With r2SCAN+U, we obtain for hexagonal RbMnCl3 [P63/mmc] a magnetic moment of 0.00 μB per atom.
Calculations on Cs2NaTaTe4 [C2] with r2SCAN+rVV10 yield a magnetic moment of 0.00 μB per atom.
With DFT (r2SCAN), we obtain for SiO2 [I4/mmm] a magnetic moment of 0.00 μB per atom.
With DFT (r2SCAN), we obtain for NaSrSb [P4/nmm] a magnetic moment of 0.00 μB per atom.